gaseous Mn(triaz)2, triaz: 1,3-diisopropyltriazenido
functional: PBE0-D3(BJ)
central-atom-to-ligand Mn-N distance: 2.100 Å
intrinsic atomic orbital (IAO) charge of the central Mn atom: 1.20 e
q_Bader(Mn), central atom: 1.41 e